DFT results

formula & system & theory & remark & result \\
\hline
gas-phase electron-impact dissociative ionization SbH2(NCO) + e⁻ → NCO⁺ + SbH2 + 2e⁻ & - & B2GP-PLYP-D3(BJ)//ωB97X-D3(BJ) & not checked against measurements & 0 K thermochemical limit for the reaction 15.00 eV \\
amorphous Si36O75H6 cell representing SiO2 with one OH per six silicon atoms & reaction Si-OH + H2 → Si-H + H2O of one molecule with one Si-OH bond, at one 1.62 Å bond picked as typical, with the attacked Si bonded to 4 O, and the leaving O to 1 H and 1 Si at an angle of 116° to the bond & PBE0-D3(BJ) on r2SCAN+rVV10 geometries & not checked against measurements; the glass is a bond-switching model & insertion energy of the intact molecule from the gas phase to a site beside the bond in the empty glass 0.11 eV \\
Si & monovacancy (VSi), net spin 1 μB at charge -1 and 0 μB at charge -2 & r2SCAN & the spin is unsure; a lower electronic state was found; one vibration describes it poorly; such barriers missed their lab check, and real ones can be far lower & classical barrier to electron trapping by the defect in charge state -1, from configuration-coordinate curves 0.10 eV \\
AlAs & Sb-on-Al substitution (SbAl) & G0W0@r2SCAN + r2SCAN relaxation energies & not converged with the cell's size; not checked against measurements & double donor level (+1/+2) above Ev 1.05 eV; donor level (0/+1) above Ev 1.56 eV \\